| compound | space group | method | result |
|---|---|---|---|
| Tl2MnGaO6 | P1 | r2SCAN | mean Bader effective charge Q_B of Tl 1.60 e; mean Bader effective charge Q_B of Mn 1.83 e; mean Bader effective charge Q_B of Ga 2.00 e; mean Bader effective charge Q_B of O -1.17 e |
| F₁₂Hg₂Rb₅ | C2/m | r2SCAN | atomic volume 20 Å^3/atom |